Calculated properties

When K2Mg5Pb3 [I4/mmm] is calculated with HSE06, the computed Eg is 0.00 eV.
We ran r2SCAN on YIrCu [Imma] and found that its density of electronic states at εF is 0.47 per eV per atom.
When Sc4RuIr2 [R-3m] is calculated with r2SCAN, the unscreened Drude plasma frequency ħω_p is 2.82 eV, the lowest bulk plasmon energy is 11.75 eV, the plasmonic quality factor −ε1/ε2 at 633 nm is 0.09, the solar energy absorption of an opaque layer is 44 %, the visible transmittance T_vis at a film thickness of 10 nm is 36 % and the energy width ΔE of the hyperbolic window is 0.00 eV.
We ran r2SCAN on KH2C10O8S4 [P-1] and found that its O 2p electron count per atom (filled states) is 4.6, its occupied O 2p band centre relative to EF is -4.48 eV, its S 3p electron count per atom (filled states) is 3.5 and its occupied S 3p band centre relative to EF is -5.03 eV.
When K4MnNp3S8 [R-3m] is calculated with r2SCAN+rVV10, the V/N is 25.6 Å³/atom.
When LiGdO2 [P21/c] is calculated with r2SCAN, the electron effective mass m* is 0.57 m₀.
We ran r2SCAN on Cu3Ti(PO4)4 [Pm] and found that its electron effective mass m* is 1.20 m₀.
When LaAsO3 [P21/m] is calculated with r2SCAN, the 44 component of the elastic stiffness tensor in Voigt notation is 26.3 GPa, the 55 component of the elastic stiffness tensor in Voigt notation is 57.4 GPa, the 66 component of the elastic stiffness tensor in Voigt notation is 55.9 GPa, the 15 component of the elastic stiffness tensor in Voigt notation is 12.1 GPa, the 25 component of the elastic stiffness tensor in Voigt notation is 7.1 GPa and the 35 component of the elastic stiffness tensor in Voigt notation is 11.8 GPa.
When MgZn2Ti3O8 [C2/m] is calculated with r2SCAN+U shifted to the HSE06 gap, the static refractive index n(0) is 2.28, the ε_inf is 5.21, the n at 589 nm is 2.42, the static electronic birefringence is 0.363, the Δn(589 nm) is 0.667 and the threshold energy for direct absorption of 1 per micrometer is 1.76 eV.
We ran r2SCAN+U on NaMn(SO4)2 [C2/m] and found that its maximum sphere-projected spin moment is 3.34 μ_B.
We ran r2SCAN+rVV10 on Ba6Bi3O [Cmc21] (remark: metallic, and in good metals electrons carry most of the heat) and found that its bulk-to-shear modulus ratio is 3.28, its P-wave velocity VP is 2.45 km s⁻¹, its sound velocity vT (shear mode) is 1.14 km s⁻¹, its Debye velocity is 1.28 km s⁻¹, its characteristic Debye temperature Θ is 107 K and its minimum lattice thermal conductivity is 0.21 W/(m K).
When C8H17BrN2 [P21] is calculated with r2SCAN+rVV10, the V/N is 8.3 Å³/atom.